With r2SCAN meta-GGA, we obtain for CuHg2AlTe4 in Pmn2_1, #31 a unit-cell edge length a of 8.826 Å, a cell parameter along the b axis of 7.714 Å, a c lattice constant of 7.328 Å, a theoretical density of 6.670 g/cm3, a ⟨dNN⟩ of 2.657 Å and a d_min(Al–first shell) of 2.633 Å. Calculations on BaCo2Ge in P63/mmc (at 3 GPa) with DFT (PBEsol) yield a unit-cell edge length a of 4.074 Å, a c lattice constant of 10.75 Å, a theoretical density of 7.047 g/cm3, a ⟨dNN⟩ of 2.497 Å, a d_min(Co–first shell) of 2.362 Å and a distance from cobalt to the furthest atom in its first coordination sphere of 2.391 Å.